- orthorhombic BeCd2SeTe2 [Imm2]: GGA-PBEsol mean atomic volume 27.8 Å3/atom
- Ca2Ir2GeSi [P4mm], neutral H interstitial, 24-atom cell, from the pure elements: r2SCAN+SOC (remark: doubtful: it includes the strain energy of another functional's geometry) ΔEf -0.49 eV
- tetragonal B2Hf3Ir5 [P4/mbm], Pd(Ir) defect (12-fold site), 10% Pd: r2SCAN meta-GGA electronic density of states near the Fermi level (within about 0.4 eV) 0.345 states/eV per atom
- PtNi3O6 [R3], neutral O vacancy (site 2 of 2), 40-atom cell: r2SCAN0 computed width of the largest electronic gap close to EF 1.743 eV, computed HOMO-LUMO gap 1.743 eV, M_tot per cell 0.000 μ_B, max. atomic spin moment ms 1.779 μ_B
- trigonal Cl6GeRbV [P312]: GGA-PBEsol lowest zone-centre optic mode frequency (negative when imaginary) 32.89 cm^-1
- TaVP2O10 [P4mm]: GGA-PBEsol me* 1.60 m₀
- hexagonal AuCa3GeIn3Si [P-6]: GGA-PBEsol mean atomic volume 22.7 Å3/atom
- monoclinic Ca2Pd6Sb [C2/m], (0 0 1) face, 12.1 Å film: GGA-PBEsol workfunction 4.67 eV
- triclinic In5Sb3SnTe [P1], Ge(In) defect (site 5 of 5), 1 in 15: HSE06 hybrid DFT computed width of the largest electronic gap close to EF 0.215 eV, computed HOMO-LUMO gap 0.000 eV
- orthorhombic PdZn5 [Cmmm]: GGA-PBEsol electronic density of states near the Fermi level (within about 0.2 eV) 0.245 states/eV per atom
- tetragonal DyRh2Si2 [I4/mmm], (1 0 0) face, 4.0 Å film: GGA-PBEsol specific surface energy 2.05 J/m^2
- CGaMo2 MAX phase [P6_3/mmc], Mn(Mo) defect, 1 in 16: r2SCAN meta-GGA electronic density of states near the Fermi level (within about 0.4 eV) 0.531 states/eV per atom, spin polarisation in the vicinity of the Fermi level -3.65 %, M_tot per cell 3.174 μ_B, max. atomic spin moment ms 3.141 μ_B